Calculated properties

Sn2PtSSe5, ultrathin sheet, +4.5% biaxial strain in its plane; PBE0@PBE (remark: doubtful); ionization energy 6.94 eV
CoNi3Si8 (Cmmm), +1% biaxial strain in the (001) plane; GFN1-xTB (tight binding); energy relative to the unstrained structure 1.242 meV per atom; mean in-plane stress σ_∥ (positive = tensile) 1.389 GPa
Na3AuO (Pm-3m); PBE (remark: doubtful); lowest zone-centre optic mode frequency (negative when imaginary) 103.3 cm⁻¹
GaAlNSb (R3m), at 4 GPa; LDA; volume per atom 16.8 Å³ per atom
Y3AlN4 (P3m1), on the lattice of In3AlN4; PBEsol; computed smallest direct gap 2.708 eV
La2FeAlO6 (P4/mmm); HSEsol; computed energy band gap 0.00 eV
VN (P63/mmc), at 9 GPa; MACE-MPA-0 (machine-learned potential); enthalpy difference with respect to the B1 phase 92.01 meV per atom
HfTiSi4 (F222); RPBE; formation energy per atom -0.48 eV per atom